r2SCAN+rVV10 gives the reaction Ga-O + H2O → Ga-OH + H-O of one molecule with one Ga-O bond in a-Ga2O3 (product structure, from one representative bond of length 1.82 Å between the attacked Ga (bound to 4 O) and the departing O (bound to 3 Ga, at 119° and 133° to the bond)) (remark: a learned potential made the glass; other bonds change too; the attacked bond doesn't fully break) an interatomic distance from the attacked Ga center to the leaving-group O of 1.96 Å, a distance between the attacked Ga and the O of the molecule of 1.94 Å, a separation of the migrating hydrogen from the molecule-derived oxygen of 3.62 Å and an O(leaving)–H(transferred) distance of 0.99 Å.